DFT results

LDA predicts that BaSr2In3Sn3H3 [R3, #146] has a mean electron mass of 0.21 m_e.
WC gives Al5P2As3 [Cm] (remark: doubtful) a mean electron mass of 0.31 m_e.
PBEsol+SOC predicts that RbY2InS4 [P-6m2, #187] has a mean electron mass of 0.76 m_e.
r2SCAN gives CsPtO6I [P312, #149] a mean electron mass of 1.57 m_e.
BEEF-vdW predicts that K2ZnGeO4 [I-4, #82] has a mean electron mass of 0.41 m_e.
GAM predicts that Sn2PbSSeTe [I4mm, #107] has a mean electron mass of 0.40 m_e.
PBEsol+D3 predicts that CsRbKP [F-43m] has a mean electron mass of 0.17 m_e.
TPSS gives CuScTe2 [R3m, #160] a mean electron mass of 1.81 m_e.
rVV10 predicts that La4Pt4I3Br [Cm, #8] (remark: doubtful) has a mean electron mass of 1.33 m_e.
r2SCAN gives Na4Au2PAs [Amm2, #38] (remark: doubtful) a mean electron mass of 0.18 m_e.
PBEsol gives Cd3ZnSe3Te [P3m1, #156] a mean electron mass of 0.06 m_e.
r2SCAN+D3(BJ)-ATM predicts that RbH2SeI [Pmma] has a mean electron mass of 0.38 m_e.
PBEsol predicts that Rb2BaThTe4 [P2/m, #10] has a mean electron mass of 0.63 m_e.
r2SCAN predicts that Ag2GaBSe2S2 [C2, #5] has a mean electron mass of 0.17 m_e.
r2SCAN+D3(BJ)-ATM predicts that Cs3KPt2H4 [P-4m2, #115] has a mean electron mass of 0.74 m_e.
r2SCAN predicts that RaMgBiH [P3m1, #156] has a mean electron mass of 0.23 m_e.
PBEsol predicts that CsIrS2 [R3m, #160] has a mean electron mass of 0.48 m_e.
r2SCAN predicts that Bi4Te4SeS [P2/m, #10] has a mean electron mass of 0.11 m_e.
HSE06 predicts that Ca2Zr3O8 [C2/m, #12] has a mean electron mass of 1.05 m_e.
PBEsol predicts that Na2AuCl [Fm-3m, #225] has a mean electron mass of 0.27 m_e.
r2SCAN+D3(BJ) predicts that GaAlTe2 [P-6m2, #187] has a mean electron mass of 0.40 m_e.
HISS predicts that LiSrRhF6 [P312, #149] (remark: doubtful) has a mean electron mass of 6.05 m_e.
r2SCAN predicts that Tl2ZrBr6 [C2/m, #12] has a mean electron mass of 1.59 m_e.
r2SCAN+SOC predicts that MgAg2SiSe4 [I-42m] has a mean electron mass of 0.17 m_e.